Crystal; Symmetry; System; Theory; Result
Sn2InCuO6; R3; -; MACE-MPA-0 (machine-learned potential); cell volume per atom 12.8 Å³ per atom
NiZrF6; R-3m; on the lattice of PdZrF6; DFT (PBEsol); calculated bandgap 1.29 eV